Calculated properties

monoclinic KLaSe4Si in No. 4 by hybrid DFT (HSE06) -> electronic part of the relative permittivity (εel) 4.90, optical index n 2.21, optical birefringence 0.269, sub-gap reflectivity R 0.143, electronic dipole polarizability 27.2 Å³ per formula unit